{"formula": "Si at the coherent Σ3 (112)[1-10] twin STGB of W (bcc)", "case": "substitutional (W replaced), solute loading 2.71 atoms per nm²", "xc": "PBEsol + Landauer transport", "remark": "the same calculation in r2SCAN missed its lab check on pure metals' clean boundaries; may not be converged", "RA_doped − RA_clean [fΩ m²]": 0.409, "RA product [fΩ m²]": 1.37, "mean reflection coefficient for electrons [%]": 55.9, "Landauer conductance per unit cross-sectional area [×10¹⁵ S/m²]": 0.4069}
{"formula": "rutile SnO2", "sg": "P42/mnm", "case": "Ga on Sn's site next to Ga on Sn's site, charge -1, spin 1/2, about Cs symmetry, nucleus: Sn with 6 O at 2.05 to 2.09 Å, 3.76 Å from the atom with the most spin", "xc": "DD-PBE0 on HSE06 geometries", "Voronoi spin population of the atom [electrons]": 0.000}
{"formula": "a free-standing (010) film of 6 cation layers cut from polar orthorhombic (Pca21) HfO2", "case": "polar axis c, 2×1 cell, bare, doped with 1 Si for Hf per 53 Å² cell, dopants in the middle layers", "xc": "r2SCAN on r2SCAN+rVV10 geometries", "remark": "not checked against measurements", "Si substitution energy referenced to α-cristobalite (taken up) and monoclinic HfO2 (given off) [eV per Si]": 1.077}
{"formula": "(101)-oriented alpha-cristobalite SiO2 with 4.9 Q3 Si-OH surface sites per nm²", "case": "loss peak (mostly the umbrella of CH3 bonded to Si) in the infrared difference spectrum (after less before, reacting groups only, field normal to the surface, 20 cm-1 line width) of the step O-SiMe3* + AlMe2(OiPr) → O-AlMe(OiPr)* + SiMe4 (earlier: SiMe3(NMe2) binds at O-H and loses NMe2 as HNMe2), cell area 1.6 nm²", "xc": "r2SCAN+rVV10", "remark": "not checked against measurements; the product may have lower forms", "integrated IR intensity of a single line as high as the loss peak, per cell [km/mol]": 15}
{"formula": "Si dangling bond back-bonded to three O atoms near the interface of SiO2 on Si0.5Ge0.5(001) strained to Si", "case": "3.6 Å into the amorphous SiO2 from interface 2, total charge 0, reaction: Si• + NH3 → Si-NH2 + H", "xc": "HSE06", "remark": "one path at one site in one model; the bonds that change differ from those named; an end point may not be fully relaxed; more than one step, with one saddle converged; the products have a lower arrangement; not checked against measurements", "reverse activation energy [eV]": 0.19}
{"formula": "GaN (wurtzite), Ca content 16.7% and Nb content 8.33% of cation sites", "case": "fully relaxed, one Ga36Ca8Nb4N48 SQS, lowest unconstrained polarization switching pathway found for 48 f.u.", "xc": "r2SCAN", "remark": "not checked against measurements", "transition-state energy for polarization switching, relative to the initial polar state [meV per formula unit]": 80.7}
{"formula": "regular Si-Si bond with added H and OH near the interface of Si4O5N2 on Si(001)", "case": "d_int = 0.1 Å (in a-Si4O5N2, from interface #2)", "xc": "r2SCAN", "remark": "one site in one model; its depth differs with its charge; this method missed its lab check", "Si-H bond length, charge state 0 [Å]": 1.452, "harmonic Si-H bond-stretching frequency, q = 0 [1/cm]": 2445, "anharmonic Si-H stretch wavenumber, charge state 0 [1/cm]": 2395, "harmonic ν̃(Si–D) for defect charge 0 [1/cm]": 1759, "anharmonic fundamental Si–²H stretch wavenumber, charge state 0 [1/cm]": 1733}
{"formula": "reaction Sc(Me-amd)Cp2* + H* → ScCp2* + HMe-amd* on Al/Sc-terminated Al3Sc(111) precovered with 6.9 H per nm²", "case": "2.03 nm² cell, HMe-amd: N,N'-dimethylacetamidine, Me-amd: N,N'-dimethylacetamidinate", "xc": "RPBE//rev-vdW-DF2", "remark": "the layer rearranges into a higher form than its reference, and a lower one may exist; the search may have missed a lower arrangement of the layer; only an estimate, as no saddle converged; the clean surface's cell may differ in width; the clean surface's value is doubtful", "change in apparent activation energy relative to the clean surface, both measured from the gas phase [eV]": 0.39}
{"formula": "Ta2AlC", "sg": "P63/mmc, No. 194", "case": "Au diffusion via vacancies, replacing aluminum, with an aluminum-site vacancy as its partner", "xc": "optB86b-vdW on r2SCAN geometries", "remark": "the same calculation in r2SCAN missed its lab check", "activation energy for diffusion with a frozen-in vacancy concentration [eV]": 0.72}
{"formula": "theta-Al2O3", "case": "N-vacancy pair (N(O)–V(Al)), charge 0, spin 1, on the Al site with 4 O at a mean 1.77 Å and the O site with 3 Al at a mean 1.83 Å, about Cs symmetry, nucleus: Al with 4 O at 1.76 to 1.84 Å and 1 N at 2.30 Å, 2.3 Å from the atom with the most spin, mean of 2 alike", "xc": "r2SCAN on HSE06 geometries", "remark": "the isotropic part lacks core polarization", "isotropic hyperfine parameter a for ²⁷Al [MHz]": -3.65, "b(²⁷Al) = (A∥ − A_iso)/2 [MHz]": 1.72}
{"formula": "Hf_Zr in a-ZrB2", "case": "averaged over sites", "xc": "RPBE on r2SCAN geometries", "remark": "not checked against measurements; a learned potential made the glass; sites were chosen for an easy hop of the host's atom", "E_bind to an adjacent Zr vacancy (> 0 for attraction) [eV]": -0.01, "ΔE‡ for the hop into a neighboring Zr vacancy [eV]": 1.46, "vacancy-mechanism activation energy referenced to Zr self-diffusion, ΔEm − Eb with Eb positive for attraction [eV]": 0.15}
{"formula": "β-Si3N4(0001) with 6.0 NH2 and 6.0 NH per nm²", "case": "band of the bend of NH bonded to two Si (the lower in wavenumber of 2 such; 3 modes per cell) at the reacting site before the step N-H* + HfI4 → N-HfI3* + HI, 1.5 nm² cell", "xc": "PBEsol", "remark": "such values missed their lab check in r2SCAN+rVV10", "harmonic vibrational frequency (intensity-weighted average) [1/cm]": 833}
{"formula": "in-plane Ru diffusion at the Cu(111)/TiN(111) coincidence interface (Ti-terminated TiN)", "case": "lattices matched 4:3 by surface cells, in-plane rotation 30°, TiN lattice strained to fit by -2.4% and -2.4%", "xc": "RPBE", "remark": "the same calculation in r2SCAN missed its lab check; an idealized interface", "excess energy of Ru on a substitutional site over the most favorable Ru configuration there [eV]": 0.00, "energy of the Ru_Cu–V_Cu pair relative to the most stable Ru state there [eV]": 0.92}
{"formula": "amorphous In-Ga-Zn-O (In:Ga:Zn = 1:4:1)", "case": "Ga atom (with a share of the trapped electrons; neighbours O at 1.86, 1.87 and 2.03 Å; nearest metal Ga at 2.60 Å; 2.44 Å from the defect) at interstitial H (charge -1; as a hydroxyl; nearest metals Ga at 2.4 Å, Ga at 2.4 Å, Ga at 2.5 Å, In at 2.6 Å and Ga at 2.8 Å)", "xc": "r2SCAN ΔSCF", "remark": "not checked against measurements; a learned potential made the glass; metals trap two of the electrons, and in HSE06 such forms are almost never as stable as charge +1; includes a lasting rearrangement of the glass; without the cell's charged background, about 0.2 eV higher per unit of positive charge", "Ga 2p core-level shift (CLS) from the mean Ga binding energy in the pristine film [eV]": -0.51}
{"formula": "unsupported (001) nanosheet comprising 6 cationic layers of orthorhombic Pca21-HfO2", "case": "polar axis ∥ c, 1×2 cell (52 Å²), F⁻ added on the (+) face and O→F substitution on the (−) face, 3 each per cell", "xc": "r2SCAN+rVV10", "remark": "not checked against measurements; it may have no barrier to the lower form; only metastable; the k-mesh can miss a band edge", "E_vac − E_CBM(bulk) at the negative polar face [eV]": 2.88}
{"formula": "Sn at the (21-31) twin boundary in hcp Ru", "case": "solute on the Ru site 0.2 Å away from the interface plane, boundary area of 0.93 nm² per solute atom", "xc": "r2SCAN", "remark": "this method missed its lab check", "dopant or impurity segregation energy, bulk Ru substitutional site as zero (negative if trapped) [eV]": -0.93}